{"compound": "lithium tantalate (LiTaO3)", "space_group": "R3c, No. 161", "system": "LiNbO3 structure, (0001) biaxial tension, equal in-plane strains, zero out-of-plane normal stress", "method": "RPBE", "remark": "the structure may change to another form before the highest stress; past the first instability in r2SCAN", "average in-plane true stress at 9% biaxial strain [GPa]": 8.23, "average in-plane true stress at 9.5% biaxial strain [GPa]": 8.37, "average in-plane true stress at 10% biaxial strain [GPa]": 8.85, "average in-plane true stress at 10.2% biaxial strain [GPa]": 9.38, "average in-plane true stress at 10.5% biaxial strain [GPa]": 9.90, "average in-plane true stress at 11% biaxial strain [GPa]": 11.0}
{"compound": "cobalt aluminide (CoAl)", "space_group": "Pm-3m, No. 221", "system": "under equibiaxial tensile strain in the (100) plane, relaxed along the normal", "method": "RPBE", "average in-plane true stress at 0.8% biaxial strain [GPa]": 2.31, "average in-plane true stress at 2% biaxial strain [GPa]": 5.75, "average in-plane true stress at 4% biaxial strain [GPa]": 10.9}